crystal  case  theory  remark  result
thermal ALD of MoSi2 on Mo/Si-terminated tetragonal MoSi2(110) from MoO2Br2, then Si2Cl6, then H2  doses: 10 Pa for 2 s then 100 Pa for 10 s then 100 Pa for 10 s, with 5 s purges  a mean-field microkinetic model on r2SCAN+rVV10//rev-vdW-DF2 (worse than guessing on published processes)  this model missed its lab check; some by-products' volatility is assumed; no growth of MoSi2, with solid SiO2 favoured; that may be false, as this functional puts deposition too far uphill  net GPC (Mo, 100 °C) 0.00 atoms/nm²; net GPC (Si, 100 °C) 0.00 atoms/nm²; net GPC (Mo, 200 °C) 0.00 atoms/nm²; net GPC (Si, 200 °C) 0.00 atoms/nm²
thermal ALD of Mo on Mo(110) from MoBr4, then O2, then CH3OH  doses: 10 Pa for 2 s then 100 Pa for 10 s then 100 Pa for 10 s, with 5 s purges  a mean-field microkinetic model on RPBE//rev-vdW-DF2 (worse than guessing on published processes)  this model missed its lab check; saturation is unsure, as dense layers rebuild the surface; no growth of Mo; that may be false, as this functional puts deposition too far uphill  net GPC (Mo, 300 °C) -0.0086 atoms/nm²